r2SCAN ΔSCF on r2SCAN+rVV10 geometries run on bare RuAl(110), surface Al atom (bonded to 6 Ru and 3 Al, and to 2 C and Co of the adsorbate; 0.2 Å below the adsorbate-free surface's top heavy atom) beside intact adsorbed CoCp(CO)2, coverage 1.00 per nm² (remark: its lab check passed, but had no case like this) finished: ΔEB(Al 2p3/2) relative to the substrate line = 0.68 eV, initial-state component of the Al 2p3/2 binding energy shift with respect to the substrate line = 0.70 eV, Al 2p3/2 final-state shift vs. the substrate line = -0.02 eV
HSE06 ΔSCF on r2SCAN+rVV10 geometries run on Al2O3 (amorphous, 7.2 surface OH per nm²), surface Al atom (bonded to 4 O, and to C of the adsorbate; 1.4 Å below the adsorbate-free surface's top heavy atom) beside reacted C2H2 (turned into C2H3O (with OH from the slab, on Al)), surface coverage 0.90 nm⁻² (remark: one small patch, and a learned potential made the glass; the surface is metastable, as it has a lower form; other products may be lower) finished: ΔEB(Al 2p3/2) relative to the substrate line = -0.08 eV
r2SCAN ΔSCF on r2SCAN+rVV10 geometries run on bare NiAl(110), surface Al atom (bonded to 6 Ni and 2 Al, and to N of the adsorbate; 0.3 Å above the adsorbate-free surface's top heavy atom) beside intact adsorbed NMe3, coverage 1.08 per nm² (remark: its lab check passed, but had no case like this) finished: ΔEB(Al 2p3/2) relative to the substrate line = 0.29 eV, initial-state component of the Al 2p3/2 binding energy shift with respect to the substrate line = 0.46 eV, Al 2p3/2 final-state shift vs. the substrate line = -0.17 eV